First-principles data

We ran r2SCAN+rVV10 with HSE06 band edges on a Se_Ge center in triclinic GeK2Se3 in P-1, triclinic (at the chemical potential limit most favorable to the defect) and found that its formation energy (EF = Eg/2) is 1.05 eV. When a random alloy of YScSi2O7 in C2/m, monoclinic is calculated with HSE06, the bandgap calculated with spin–orbit coupling (SOC) is 6.42 eV, the theoretical minimum direct energy gap is 6.64 eV and the theoretical band gap bowing parameter is 1.15 eV.